Computed values

| Formula | Symmetry | Functional | Remark | Energy of mixing from In4NP2As and Ga4NP2As in the Pmm2 structure [meV/atom] |
|---|---|---|---|---|
| In2Ga2NP2As | Pmm2 | rSCAN | doubtful: it includes the strain energy of another functional's geometry | 47.69 |